DFT results

Q: What does GGA-PBEsol give for the band of the bend of CH bonded to two C and Ir (mixed with the C-C stretch of CH2 bonded to two C; the 5th highest in wavenumber of 8 such; 2 modes per cell) at the reacting site after the step O-H* + Ir(EtCp)(cod) → O-Ir(cod)* + EtCpH (cod = 1,5-cyclooctadiene) on α-cristobalite SiO2(101) with a single-silanol density of 4.9 nm⁻² (1.6 nm² surface cell) (remark: not checked against measurements; another conformer than in r2SCAN+rVV10; the product may have lower forms)?
A: The IR intensity per cell from the dynamic dipole normal to the surface is 0.5 km/mol.